Calculated properties

reaction dmap* + HI* → Hdmap* + I* on Ni(111), Hdmap: 1-dimethylamino-2-propanol, dmap: 1-dimethylamino-2-propoxide / r2SCAN+rVV10//rev-vdW-DF2 (remark: the same calculation in rev-vdW-DF2 missed its lab check; the path may rise further; only an estimate, as no saddle converged) / activation barrier from the separately adsorbed reactants 0.77 eV
reaction CoO(OH)(g) + e⁻ → CoO⁻(g) + OH(g) / r2SCAN-D4//ωB97X-D3(BJ) (remark: not checked against measurements; a ground state's spin is unsure) / thermochemical threshold energy at 0 K 2.46 eV
beta-gallium(III) oxide (C2/m), Ga-site Sb, Ga(oct) site, charge state 0, [defect] = 1 × 10²⁰ cm⁻³, directional average / PBEsol (partly with r2SCAN force constants) + T-matrix and Boltzmann transport (remark: the same calculation in r2SCAN missed its lab check; probably a little high, from the phonon mesh) / reduction of the lattice thermal conductivity at 300 K 26 % / added thermal resistivity at 300 K 21 m K/kW
Ta(HI)(NH)I2 adsorbed on N-terminated ε-TaN(10-11) / rev-vdW-DF2 (remark: some starts fell apart, so it may be short-lived) / Ta-N bond length within the adsorbate 2.20 Å / N-H bond length within the adsorbate 1.04 Å